Calculations on AlLa3Se6 in Cmc21 with DFT-HSE06 yield an energy of formation of -1.98 eV/atom. Calculations on Mo2AlGe3 in P3212 with DFT-r2SCAN yield an energy of formation of -0.19 eV/atom. With DFT-HSE06, we obtain for Ca4O20Si4SnTi3 in P-1 an energy of formation of -3.03 eV/atom. With DFT-HSE06, we obtain for O12Pb4TiZr3 in I4mm an energy of formation of -2.48 eV/atom. With r²SCAN+rVV10, we obtain for K3SiTe3 in C2/m an energy of formation of -0.97 eV/atom. Calculations on IrPTh in I41md with DFT-r2SCAN yield an energy of formation of -1.40 eV/atom. Calculations on NiSb2O4 in P42/mbc with r²SCAN+U yield an energy of formation of -1.45 eV/atom. Calculations on CoHf3 in Cmcm with DFT-r2SCAN yield an energy of formation of -0.16 eV/atom.